When trigonal GST is calculated with revPBE (remark: doubtful: the k-points may have missed a band edge, or a crossing of bands), the calculated direct band gap is 0.271 eV. When Ge2Sb2Te5 (P-3m1) is measured, the optical gap is 0.5 eV (hexagonal).
When a 2D sheet of SnSSe is calculated with PBE, the calculated direct band gap is 1.476 eV.